O at the fcc Cu Σ13 (320)[001] symmetric tilt boundary, most energetically favourable site, 1 impurity atom per 0.69 nm² / r²SCAN / d_min(O-Cu) at the O solute: 2.03 Å / Bader partial charge of the O impurity atom: -1.14 e / Voronoi polyhedral volume of the O solute atom: 9.1 Å³
O at the coincidence interface of Cu(111) with N-terminated wurtzite AlN(000-1), most stable site, one solute atom per 0.72 nm², matched at 13:9 surface cells, rotated by 13.9°, AlN strained by -2.2% and -2.2% / r²SCAN (remark: an idealized interface, with no sites tried inside the AlN; a lower, rearranged form isn't counted) / d_min(O-Cu) at the O solute: 1.95 Å / Bader partial charge of the O impurity atom: -1.08 e / Voronoi polyhedral volume of the O solute atom: 10.3 Å³